Simulation summary

Within DFT (LDA), Ba<sub>5</sub>In (P4/mmm) (ε = +2% along [100], all other strain components zero) is found to have a density of states within about 0.2 eV of the Fermi level of 1.280 states/eV per atom.

Within DFT-PBEsol, AgCu3Zn4 (P4/mmm) (-1.5% uniaxial strain along [001]) is found to have a density of states within about 0.2 eV of the Fermi level of 0.240 states/eV per atom.

FeCo2Ga (Fm-3m) (at 6 GPa) was studied in DFT-HSE06, where its density of states within about 0.2 eV of the Fermi level equals 0.483 states/eV per atom, its spin polarisation near the Fermi level equals -47.30 % and its largest spin moment on one atom equals 3.055 μB.

Within SG4, TiHfIn (P4/nmm) (lattice parameters set to ScHfIn values) is found to have a density of states within about 0.2 eV of the Fermi level of 1.081 states/eV per atom.

Within DFT-PBEsol, K2ZrTaO6 (Fm-3m) is found to have a density of states within about 0.2 eV of the Fermi level of 0.513 states/eV per atom.

Within DFT-PBEsol, Ag<sub>3</sub>In<sub>2</sub> (Fddd) is found to have a density of states within about 0.2 eV of the Fermi level of 0.294 states/eV per atom.

Ga<sub>2</sub>SeTe<sub>2</sub> (R-3m) was studied in DFT (LDA), where its density of states within about 0.2 eV of the Fermi level equals 0.403 states/eV per atom, its shear modulus (Hill average) equals 14.55 GPa, its Young's modulus (Hill average) equals 39.75 GPa, its elastic constant C11 equals 85.59 GPa, its elastic constant C12 equals 42.34 GPa and its elastic constant C13 equals 39.71 GPa.

Within vdW-DF-C09, Y<sub>4</sub>CuAg<sub>2</sub>In (R-3m) (lattice parameters set to La<sub>4</sub>CuAg<sub>2</sub>In values) is found to have a density of states within about 0.2 eV of the Fermi level of 0.898 states/eV per atom.

Within DFT-r2SCAN, Eu<sub>4</sub>Sb<sub>2</sub>O (I4/mmm) (remark: doubtful: the average over energy may be far from the value at the Fermi level itself, and can even change the other way) is found to have a density of states within about 0.2 eV of the Fermi level of 0.405 states/eV per atom.

Within DFT-r2SCAN, Ba<sub>3</sub>Mg<sub>4</sub>La (P4/mmm) is found to have a density of states within about 0.2 eV of the Fermi level of 0.834 states/eV per atom.

Within DFT-HSE06, Re2GaC (P63/mmc) is found to have a density of states within about 0.2 eV of the Fermi level of 0.523 states/eV per atom.

CrTiTaC3 (Imm2) was studied in DFT-r2SCAN, where its density of states within about 0.2 eV of the Fermi level equals 0.286 states/eV per atom, its spin polarisation near the Fermi level equals 36.82 % and its largest spin moment on one atom equals 2.451 μB.

Hf<sub>2</sub>Mn<sub>3</sub>Co (R-3m) was studied in DFT (LDA), where its density of states within about 0.2 eV of the Fermi level equals 1.363 states/eV per atom, its spin polarisation near the Fermi level equals -10.18 % and its largest spin moment on one atom equals 0.242 μB.

NbTi<sub>2</sub>SSe<sub>5</sub> (P3m1) ((0001) in-plane biaxial strain of +2%) was studied in DFT-HSE06, where its density of states within about 0.2 eV of the Fermi level equals 0.298 states/eV per atom.

Within LDA (VWN), CrFe<sub>2</sub>Ni<sub>5</sub> (I4/mmm) ((001) in-plane biaxial strain of -3%) (remark: doubtful) is found to have a density of states within about 0.2 eV of the Fermi level of 1.024 states/eV per atom, a spin polarisation near the Fermi level of -62.53 % and a largest spin moment on one atom of 2.233 μB.

NiPtBi3 (P21/m) (+0.75% uniaxial strain along [001]) was studied in DFT-HSE06, where its density of states within about 0.2 eV of the Fermi level equals 0.409 states/eV per atom, its energy relative to the unstrained cell equals 0.020 meV/atom and its uniaxial stress, positive in tension equals 0.300 GPa.

Within N12, delafossite PdCoO<sub>2</sub> (R-3m) ([1-100]–[0001] shear strain: +1.2%) is found to have a density of states within about 0.2 eV of the Fermi level of 0.194 states/eV per atom, a mean Fermi velocity of 4.397 10⁵ m/s, an energy relative to the unstrained cell of 0.218 meV/atom and a shear stress of 0.704 GPa.

Ru5Co3 (Im-3m) was studied in MS-B86bl, where its density of states within about 0.2 eV of the Fermi level equals 1.361 states/eV per atom, its spin polarisation near the Fermi level equals 19.77 % and its largest spin moment on one atom equals 2.059 μB.

Within DFT-PBEsol, Sc<sub>4</sub>P<sub>3</sub>S (Cmmm) ((100) in-plane biaxial strain of -1.6%) is found to have a density of states within about 0.2 eV of the Fermi level of 0.208 states/eV per atom, an energy relative to the unstrained cell of 6.642 meV/atom and a mean in-plane stress, positive in tension of -3.730 GPa.

Zr<sub>4</sub>O<sub>2</sub>SbS (P-6m2) (lattice parameters set to Zr<sub>4</sub>C<sub>2</sub>SbS values) was studied in HISS, where its density of states within about 0.2 eV of the Fermi level equals 0.483 states/eV per atom.

Co<sub>2</sub>Pd<sub>2</sub>Cu<sub>3</sub> (Imm2) (ε_[100] = +2%, uniaxial) was studied in DFT (LDA), where its density of states within about 0.2 eV of the Fermi level equals 1.094 states/eV per atom, its spin polarisation near the Fermi level equals -71.36 % and its largest spin moment on one atom equals 1.710 μB.

CrFe3 (P63/mmc) was studied in DFT-PBEsol, where its density of states within about 0.2 eV of the Fermi level equals 1.196 states/eV per atom, its spin polarisation near the Fermi level equals -8.22 % and its largest spin moment on one atom equals 0.433 μB.

Within SCAN, Mg5PdIn2 (I4/mmm) (-1% biaxial strain in the (001) plane) (remark: doubtful) is found to have a density of states within about 0.2 eV of the Fermi level of 0.311 states/eV per atom.

Ag<sub>3</sub>CuSe<sub>2</sub> (R32) was studied in TPSS, where its density of states within about 0.2 eV of the Fermi level equals 0.055 states/eV per atom.